Simulation summary

At the r2SCAN meta-GGA level, MgNi$_3$N (space group Pm$\bar{3}$m, No. 221) shows a shear modulus G of 69 GPa and an elastic modulus of 184 GPa. According to DFT (PBEsol), ScRhZrRuTe$_2$ (space group R3m, No. 160) has a shear modulus G of 59 GPa and an elastic modulus of 156 GPa. At the r2SCAN meta-GGA level, Li2Ca2MgSn2Te6 (space group R-3m) shows an enthalpy of formation of -1.07 eV/atom. According to r²SCAN+rVV10, the Ag$_{i}$ defect in PbCd$_{14}$Te$_{16}$ (space group P$\bar{4}$2m, No. 111) has a V(host + one Ag atom) − V(host) of 7.3 Å³ and a net cell magnetic moment change ΔM for one added Ag atom of 0.00 μB.